First-principles data

formula & system & theory & remark & C_Q (e²qQ/h) of ¹¹⁵In [MHz] \\
\hline
amorphous InGaZnO4 (cooled at 3 K/ps) & In atom (bonded to 5 O; to 6 O without the defect; 2.57 Å from the defect) at an O vacancy holding two H (charge 0; as two H on metals; the missing O was bonded to 2 In, 1 Ga and 1 Zn; nearest metals Ga at 1.7 Å, Zn at 2.0 Å, In at 2.2 Å, In at 2.6 Å and Zn at 3.3 Å) & HSE06 on r2SCAN geometries & such values missed their lab check, which had only other elements; a learned potential made the glass & -258 \\